Computed values

r2SCAN on r2SCAN+rVV10 geometries run on bare monoclinic HfO2(001), intact adsorbed iPrOH, coverage 0.95 per nm² (remark: the surface is metastable, as it has a lower form; at best metastable, as a reacted form is lower; a bond of the surface opens) finished: shift of the vacuum level by the adsorbate (relative to the adsorbate-free surface) = -0.74 eV
rev-vdW-DF2 on r2SCAN+rVV10 geometries run on glassy GeSe, one Ar atom, at one cell's bottleneck, in a ring of 8 Ge and 5 Se atoms, centred 1.97 Å from the nearest atom of the undisturbed glass, closest contact Ar to Se 2.93 Å (remark: not checked against measurements; a learned potential made the glass; the top is approximate, as no saddle converged) finished: barrier to permeation (highest point of the easiest path through the glass, relative to the free gas) = 1.42 eV, barrier to diffusion (highest point of the easiest path through the glass, relative to the lowest site) = 1.59 eV
r2SCAN+rVV10 run on β-Si3N4(0001) with 6.0 NH2 and 6.0 NH per nm², N atom (in C2CoNO3; bonded to O and Co) of the adsorbed product of the step Co(CO)3(NO) → Co(CO)2(NO)* + CO, coverage 0.67 per nm² (remark: the product may have lower forms) finished: bond length N-O = 1.17 Å, bond length N-Co = 1.63 Å, height above the adsorbate-free surface's top heavy atom = 2.0 Å
r2SCAN ΔSCF on HSE06 geometries run on HfO2 on (0001)-oriented GaN, Ga atom (bonded to 4 N at 1.90 to 1.98 Å; 1.9 Å from the defect's centre; 1.6 Å into the GaN from the interface at the N face (000-1) of GaN) at an N dangling bond (backed by three Ga) (charge -1; 0.9 Å into the GaN from the interface at the N face (000-1) of GaN) in a stack (remark: atoms' shifts narrowly missed their lab check; one small model of the interface) finished: core-level Ga 2p binding-energy shift (relative to the same atom without the defect) = -0.71 eV
HISS run on interstitial hydrogen near the interface between amorphous HfO2 and the underlying amorphous In2O3, z = 3.2 Å into a-In2O3 (z = 0 at interface 1), nearest bonded atoms 1 O at q = +1 and 1 In at q = -1 (remark: one site in one model; one charge is only metastable; includes a wider rearrangement of the stack; the same calculation in HSE06 missed its lab check) finished: transition level above valence band of amorphous In2O3 (+1/0) = 7.38 eV
r2SCAN+rVV10 run on Si(100)(2×1)-F, one F atop each dimer atom, etch step F(g) → F (on the site's own Sn), with none of the surface's bonds parted (the first reaction of F• near the Sn-Si back bond of (*Si)2SnF2; once the site has reacted with 1 F2; Sn in place of the reacting Si atom), 1.18 nm² surface cell (remark: not checked against measurements; its electronic state is in doubt) finished: reaction energy (from the separated reactants to the product) = -3.25 eV
PBEsol (partly with r2SCAN force constants) + T-matrix and Boltzmann transport run on monoclinic gallium(III) oxide, Cr incorporated on the Ga sublattice, octahedrally coordinated Ga site, +1 charge state, spin with 2 unpaired electrons, without carrier scattering, 1e20 cm⁻³ defects, averaged over crystal directions (remark: the same calculation in r2SCAN missed its lab check on dopants that give free carriers; the defect's scattering is probably a little low; leaves out scattering by the defect's spin or reorientation; the change in the bonds probably reaches beyond the atoms calculated; probably a little high, from the phonon mesh; sensitive to a small gap between the defect's levels) finished: reduction of the lattice thermal conductivity at 300 K = 10 %, added thermal resistivity at 300 K = 6.7 m K/kW
r2SCAN+rVV10 run on HfO2 in the orthorhombic Pbcn structure with 6.25% Nd on the cation sublattice and 1.56% charge-compensating vacancies on the O sublattice, -2% biaxial strain relative to the polar phase's (001) plane, lowest-energy orientation for this phase, one Hf30Nd2O63 SQS cell finished: mean Bader charge of Nd = 2.21 e, mean Bader charge of Hf = 2.73 e, mean Bader charge of O = -1.37 e
r2SCAN run on vanadium disilicide (space group #180), O interstitial defect, ground-state configuration, O adjacent to 2 Si and 2 V finished: shortest O-Si distance = 1.69 Å, shortest O-V distance = 1.96 Å, distance of O from the nearest ideal Si site = 1.34 Å
PBEsol on r2SCAN+rVV10 geometries run on rutile TiO2 codoped with 1 Sc_Ti and 1 P_Ti per 16 f.u., putative ground state (lowest found), stress-free, Fmm2, axes of the ideal rutile cell, a ≤ b (remark: not checked against measurements) finished: mean Born effective charge of Ti along a = 6.10 e, mean Born effective charge of Ti along b = 6.10 e, mean Born effective charge of Ti along c = 7.46 e, mean Born effective charge of P along a = 5.67 e, mean Born effective charge of P along b = 5.67 e, mean Born effective charge of P along c = 6.15 e
PW6B95-D3(BJ)//ωB97X-D3(BJ) run on the product complex of the gas-phase ligand exchange NiCl2 + In(CH3)3 → Ni(CH3)Cl + In(CH3)2Cl, triplet (remark: not checked against measurements) finished: enthalpy at 298 K relative to the separated reactants = -151.3 kJ/mol
r2SCAN run on amorphous In-Zn oxide (In:Zn = 1:5), Zn atom (bonded to 4 O; 3.48 Å from the defect) at an O vacancy holding one H (charge +1; as H on metal; the missing O was bonded to 2 In and 2 Zn; nearest metals Zn at 2.0 Å, Zn at 2.0 Å, In at 2.2 Å, In at 2.9 Å and Zn at 3.2 Å) (remark: not checked against measurements; a learned potential made the glass; without the cell's charged background, about 0.2 eV higher per unit of positive charge; with the core hole its sign may differ) finished: initial-state Zn 1s binding-energy shift (relative to its element's mean in the defect-free film) = 0.17 eV, initial-state Zn 1s binding-energy shift (relative to the same atom without the defect) = -0.02 eV
B3LYP-D4/C-PCM with no outer waters run on [WOF5(OH)]3− in water, pentagonal bipyramidal, doublet finished: O-H bond length of the most positive H = 0.970 Å, zero-point energy = 65.7 kJ/mol, coordination number of W = 7
rev-vdW-DF2 run on alpha-phase Al2O3 with a clean exposed (0001) plane, ordered monolayer of the thiol C12H23F3S (R-SH → RS* + H*, R = 12,12,12-trifluorododecyl, H* on a surface anion) (remark: not checked against measurements; a small difference, which magnifies errors; at one density or more, protons moved, so the layer isn't quite the equation's product; at one density or more, includes a rearrangement of the surface; at one density or more, a surface atom has sunk, which raises the work function, and another form may be as low) finished: reaction energy per added molecule (on going from 3.41 to 3.83 per nm², negative if favourable) = -2.8 eV
harmonic transition-state theory on RPBE//rev-vdW-DF2 run on reaction Ru(cymene)(chd)* → Ru(cymene)* + chd* on Ru(0001) precovered with 5.7 CO per nm², 1.59 nm² cell, chd: 1,3-cyclohexadiene, cymene: p-cymene (remark: the barrier may be too high, as the path starts above the reactants' lowest state; the path may rise further; any barrier to entering the layer is left out; only an estimate, as no saddle converged; may be too fast, as any rise to the separated fragments isn't counted) finished: log10 of the reaction probability per collision from the gas (300 °C, if the layer doesn't block it) = -37.5
B2GP-PLYP-D3(BJ)//ωB97X-D3(BJ) run on dissociative electron capture by gaseous Y(NCO)3 to form the Y(NCO)2⁻ anion and neutral NCO (remark: not checked against measurements) finished: thermochemical threshold energy at 0 K = 3.77 eV
RPBE//rev-vdW-DF2 run on the reaction Co(Me-amd)2* → Co(CH3NC(CH3)NCH2)(Me-amd)* + H* on Co/Si-terminated CoSi(100) precovered with 20.5 Co per nm², 1.56 nm² cell, Me-amd: N,N'-dimethylacetamidinate (remark: may include the slab's own magnetism; the clean surface was searched harder than the layer; it binds differently on the clean surface) finished: energy of the transition state less that on the clean surface, both relative to the gas = -0.21 eV
dielectric-dependent r2SCAN hybrid on r2SCAN geometries run on germanium (space group #227), oxygen interstitial at the 90° Shockley partial, Burgers vector 1/6⟨112⟩, line along ⟨110⟩, glide plane (111), core structure: glide set, with the single-period reconstruction, one defect per 16.1 Å of line (remark: the same calculation in r2SCAN missed its lab check in Si; an electronic state is unsure) finished: binding energy to the dislocation (positive if they attract, charge 0) = 0.91 eV
r2SCAN ΔSCF on r2SCAN+rVV10 geometries run on bare wurtzite ZnO(10-10), surface Zn atom (bonded to 3 O, and to C of the adsorbate; 0.3 Å above the adsorbate-free surface's top heavy atom; one of 2 alike) beside the adsorbed product of the step AlMe2* → AlMe* + Me* (earlier: AlMe3 monomer dissociates at its bond to Me), coverage 0.75 per nm² (remark: its lab check passed, but had no case like this; the product may have lower forms) finished: core-level Zn 2p3/2 binding-energy shift (relative to the substrate's own line) = 0.02 eV, initial-state part of the Zn 2p3/2 shift (relative to the substrate's own line) = 0.10 eV, final-state (screening) part of the Zn 2p3/2 shift (relative to the substrate's own line) = -0.08 eV
r2SCAN run on zinc telluride (space group #216), Al incorporated on the Zn sublattice neighboring N incorporated on the Te sublattice, charge 0, C3v symmetry, local vibrational mode: the 4th highest of 4 found about its light atoms, 2-fold degenerate (remark: further local modes may be missing) finished: harmonic wavenumber = 256 cm-1
LAK on r2SCAN geometries run on heavily doped GaSb (F-43m) with 3.12% substitution of Sb by S ([S] = 5.5×10²⁰ cm⁻³), regular array of uncharged dopant atoms, r2SCAN+rVV10-optimized cell of the undoped host, spin-orbit effects omitted (remark: not checked against measurements) finished: Fermi level above the conduction band edge (undoped host with as many electrons in rigid bands) = 0.464 eV, density of states at the Fermi level (undoped host with as many electrons in rigid bands) = 3.2e+21 per eV per cm³
HISS run on interstitial H near the interface of amorphous La2O3 on amorphous HfO2, 2.6 Å into the amorphous HfO2 from interface 1, bonded to 1 O at charge +1, bonded to 1 Hf + 2 La at charge -1, Fermi level at the VBM of amorphous La2O3, against H2 molecules (remark: one site in one model; not converged with the cell's size; not checked against measurements) finished: formation energy (charge +1) = -3.01 eV
vdW-DF2 run on atomic N adsorbed on the clean ZrN(100) surface, 0.73 adsorbates per nm² (remark: the same calculation in r2SCAN+rVV10 missed its lab check) finished: adsorption energy (negative if bound) = -5.03 eV, adsorption energy (against half a free N2 molecule) = 0.09 eV
r2SCAN with half a core hole run on amorphous In-Ga-Zn oxide (In:Ga:Zn = 3:2:1), O atom (of a hydroxyl; neighbours Zn at 1.97 Å (which has 5 O), Zn at 2.16 Å (4 O), In at 2.22 Å (6 O); H at 0.984 Å; 0.98 Å from the defect) at interstitial H (charge +1; as a hydroxyl; nearest metals Zn at 2.4 Å, In at 2.5 Å, Zn at 2.5 Å, Ga at 2.6 Å and Zn at 2.7 Å), 1 eV broadening, energy scale calibrated to ZnO's measured peak (remark: such values missed their lab check; a learned potential made the glass) finished: onset of the O K-edge absorption (where the cross-section reaches 0.25 Mb) = 533.91 eV, centroid of the O K-edge absorption (over 528 to 548 eV) = 540.12 eV, peak energy of the O K-edge absorption (the only peak) = 539.2 eV
RPBE run on an O dangling bond (backed by one Al and one H) near the interface of amorphous Al2O3 on monolayer WSe2, 0.9 Å into the amorphous Al2O3 from interface 2, total charge 0, reaction: O-H → bare O + H on a nearby anion (remark: one path at one site in one model; not checked against measurements) finished: forward barrier = 0.90 eV, reverse barrier = 0.04 eV, reaction energy (final less initial state) = 0.86 eV
rev-vdW-DF2 run on I loss from SiH2I2* to give SiH2I* and I* on the Si-terminated (10-12) facet of TaSi2 already carrying 9.2 Cl adatoms per nm², surface cell area 1.53 nm² (remark: not checked against measurements; the surface itself rearranges; the layer rearranges into a lower form than its reference; it may split as it lands; the layer rearranges into a higher form than its reference, and a lower one may exist; the layer has a lower arrangement that the search missed; may include a further rebuilding of the surface; the layer is metastable) finished: reaction energy (each species adsorbed separately) = 1.09 eV
r2SCAN run on amorphous In-Zn oxide (In:Zn = 1:3), In atom (with a share of the trapped electrons; neighbours O at 2.14, 2.19 and 2.22 Å; nearest metal In at 2.86 Å; 1.79 Å from the defect) at an O vacancy (charge 0; the missing O was bonded to 3 In and 1 Zn; nearest metals In at 1.8 Å, In at 2.0 Å, Zn at 2.5 Å, In at 2.7 Å and In at 3.5 Å) (remark: a learned potential made the glass; it may ionize in a larger cell) finished: gain of s electrons in the atom's sphere (relative to the same atom without the defect) = 0.16
ωB97X-D3(BJ) run on gaseous Ti(SiMe3)(OMe)3⁻, doublet, anion of: trimethoxo(trimethylsilyl)titanium finished: Hirshfeld charge on the Ti atom = 0.39 e, Hirshfeld charge on the trimethylsilyl ligand = -0.39 e, least positive Hirshfeld charge on one methoxo ligand = -0.37 e, most positive Hirshfeld charge on one methoxo ligand = -0.32 e, Hirshfeld spin population on the Ti atom = 0.89, Hirshfeld spin population on the trimethylsilyl ligand = 0.04
r2SCAN-D4//ωB97X-D3(BJ) run on dissociative electron attachment to Pd(OH)(N,N'-dimethylacetamidinate) in the gas phase, giving Pd(OH) + the N,N'-dimethylacetamidinate anion, Me-amd: N,N'-dimethylacetamidinato (remark: not checked against measurements) finished: thermochemical threshold energy at 0 K = 1.39 eV
transition-state theory on r2SCAN+rVV10 run on single Hf adatom at a triangular-microfacet step edge (B step) on the (111) face of Ag (remark: this method missed its lab check on barriers; a lower route may have been missed; the adatom is metastable, as it's lower once it enters or rearranges the surface) finished: rate per path of hopping along the step's foot (25 °C) = 1.1e+06 s⁻¹, rate per path of hopping along the step's foot (100 °C) = 1.9e+07 s⁻¹, rate per path of hopping along the step's foot (250 °C) = 5e+08 s⁻¹, rate per path of hopping along the step's foot (400 °C) = 3e+09 s⁻¹
r2SCAN run on cubic BN (F-43m) with a 1.56% Ge fraction on the N sublattice (1.3×10²¹ cm⁻³), periodic dopant array, charge state q = 0, cell fixed to the undoped r2SCAN lattice, local symmetry 3m, no SOC (remark: not checked against measurements; another form is close in energy, and other methods may prefer it; one dopant per cell can't show mixed charge states) finished: number of free carriers per dopant in the host's bands = 0.00
r2SCAN run on interstitial C at the Σ5 (310)[001] symmetric tilt grain boundary in bcc Mo, one C atom per 0.31 nm² of boundary, pulled along its normal at 0 K with the lateral lattice held, 52-site bicrystal 5.2 Å across at its narrowest with boundaries 13 Å apart (remark: not checked against measurements; usually a few % past an instability) finished: ideal tensile strength (the highest normal stress) = 33.6 GPa